Computed values

At the r2SCAN+rVV10 level, BaTiO3 (perovskite, 8 f.u. cell, 4 Sr in place of Ba, 4 Zr in place of Ti) (one SQS realization, zero-stress geometry, s.g. P1) (remark: not checked against measurements) shows a mean barium–ligand distance of 2.860 angstrom, a smallest nearest-neighbor distance around Ba of 2.661 angstrom, an effective co-ordination number of barium of 11.2, a maximum Ba displacement from the ideal position of 0.12 angstrom, a mean strontium–ligand distance of 2.777 angstrom and a smallest nearest-neighbor distance around Sr of 2.563 angstrom.
According to r2SCAN+rVV10, Nb-substituted BaZrO3 perovskite (2 Nb replacing Zr, 1 Ba vacancy, 8-f.u. cell) (lowest in energy of the arrangements tried, relaxed to σij = 0, R-3m space group) (remark: not checked against measurements) has a mean barium–ligand distance of 2.919 angstrom, a smallest nearest-neighbor distance around Ba of 2.809 angstrom, an effective co-ordination number of barium of 11.9, a maximum Ba displacement from the ideal position of 0.00 angstrom, a mean zirconium–ligand distance of 2.097 angstrom and a smallest nearest-neighbor distance around Zr of 2.057 angstrom.
At the r2SCAN+rVV10 level, BaTiO3 (perovskite, 8 f.u. cell, 6 Sr in place of Ba, 6 Hf in place of Ti) (one SQS, stress-free, space group Cc) (remark: not checked against measurements) shows a mean barium–ligand distance of 2.855 angstrom, a smallest nearest-neighbor distance around Ba of 2.661 angstrom, an effective co-ordination number of barium of 10.7, a maximum Ba displacement from the ideal position of 0.06 angstrom, a mean strontium–ligand distance of 2.748 angstrom and a smallest nearest-neighbor distance around Sr of 2.527 angstrom.